1. cubic boron nitride, B vacancy defect (Vac_{B}), charge 0, spin 3/2, about Td symmetry, nucleus: B with 4 N at 1.56 Å, 3.85 Å from the atom with the most spin, mean of 12 alike: DFT-HSE06 (remark: in a test radical the isotropic part was over 25% off the all-electron value) ¹¹B Fermi contact term A_iso 0.42 MHz, A_dip(¹¹B) (A∥ = A_iso + 2A_dip) 0.29 MHz
2. quartz (silica) in P3221, no. 154, B–C defect pair (B_{Si}–C_{O}), charge -1, spin 1, about C1 symmetry, nucleus: B with 3 O at 1.47 Å and 1 C at 1.59 Å, part of the defect, 1.59 Å from the atom with the most spin: DFT-HSE06 (remark: in a test radical the isotropic part was over 25% off the all-electron value) ¹¹B Fermi contact term A_iso -19.1 MHz, A_dip(¹¹B) (A∥ = A_iso + 2A_dip) 2.14 MHz
3. 4H-silicon carbide, B–B defect pair (B_{C}–B_{C}), 4H polytype, charge +1, spin 1/2, on the quasi-cubic site of C and the quasi-cubic site of C, about C1 symmetry, nucleus: B with 4 Si at 1.94 to 2.12 Å, part of the defect and with the most spin: r2SCAN on HSE06 geometries (remark: probably depends on the cell's size; in a test radical the isotropic part was over 25% off the all-electron value) ¹¹B Fermi contact term A_iso 16.2 MHz, A_dip(¹¹B) (A∥ = A_iso + 2A_dip) 8.81 MHz
4. zinc-blende GeSi in F-43m, no. 216, B–vacancy defect pair (B_{Ge}–Vac_{Si}), an ordered alloy, charge 0, spin 1/2, about Cs symmetry, nucleus: B with 3 Si at 2.03 Å, part of the defect, 4.38 Å from the atom with the most spin: PBEsol on HSE06 geometries ¹¹B Fermi contact term A_iso 0.88 MHz, A_dip(¹¹B) (A∥ = A_iso + 2A_dip) 0.84 MHz, nuclear quadrupole coupling constant of ¹¹B 3.13 MHz, local spin population from Voronoi analysis 0.009 electrons
5. diamond cubic silicon in Fd-3m, no. 227, B–Fe defect pair (B_{Si}–Fe_{i}), charge 0, spin 3/2, about C3v symmetry, nucleus: B with 4 Si at 2.07 to 2.13 Å and 1 Fe at 2.26 Å, part of the defect, 2.26 Å from the atom with the most spin: r2SCAN on HSE06 geometries (remark: in a test radical the isotropic part was over 25% off the all-electron value) ¹¹B Fermi contact term A_iso -1.87 MHz, A_dip(¹¹B) (A∥ = A_iso + 2A_dip) 0.81 MHz
6. wurtzite GaN in P63mc, B on Ga's site next to interstitial N, charge 0, spin 1/2, about Cs symmetry, nucleus: B with 4 N at 1.50 to 1.65 Å, part of the defect, 1.5 Å from the atom with the most spin: DFT-HSE06 (remark: in a test radical the isotropic part was over 25% off the all-electron value) ¹¹B Fermi contact term A_iso -18.9 MHz, A_dip(¹¹B) (A∥ = A_iso + 2A_dip) 2.66 MHz